crystal  symmetry  system  method  remark  result
TiIr2Al  I4/mmm  Ag substituting for Ir, 1 in 16  r2SCAN meta-GGA  -  lattice constant a 4.114 Å; mean distance from the doped site to its 12 nearest neighbours 2.777 Å; change in volume per atom 0.844 %
LaAuGaAl2  -  (100) film, about 9 Å thick ({100} on the underlying tetragonal axes), with Zn for the outermost Al  HSE06 hybrid DFT  -  work function 3.74 eV
KReBr6  R-3  manganese incorporated on the rhenium sublattice (Mn_{Re}), 1 out of 4  r2SCAN meta-GGA  -  lattice constant a 6.965 Å; lattice constant c 18.85 Å; mean distance from the doped site to its 6 nearest neighbours 2.453 Å; change in volume per atom -1.186 %
InSnBi  -  (100)-oriented film, thickness ~9 Å, Au replacing the outermost In atoms  GAM  doubtful  density of states within about 0.2 eV of the Fermi level 0.525 states/eV per atom